bare (110) face of tungsten, reaction Hf(MeCp)2Me(OMe) → C14H19HfO* + H* (by C-H scission; Hf(MeCp)2Me(OMe) = methoxo(methyl)bis(methylcyclopentadienyl)hafnium) at a full inhibitor layer of butanal (bound by butanal → C4H7O* + ½ H2; 4.0 per nm²), surface cell area 1.48 nm² | rev-vdW-DF2//r²SCAN+rVV10 (remark: not checked against measurements) | transition-state energy (relative to the separated reactants): 1.38 eV | activation barrier (from the adsorbed state): 2.01 eV | shift of the transition-state energy by the inhibitor (inhibited less uninhibited surface, each at its best site): 3.78 eV
p(2×2) asymmetric-dimer reconstruction of clean Si(100), C atom (bonded to H and C, and to Si of the surface; one of 2 alike) of intact adsorbed C2H2, adsorbed at an areal density of 0.85/nm² | r²SCAN ΔSCF on r²SCAN+rVV10 geometries (remark: less sure, as electrons probably drifted into a level that the hole pulls down) | core-level C 1s binding energy (from the vacuum level of the adsorbate-free surface, calibrated to one measured line): 288.78 eV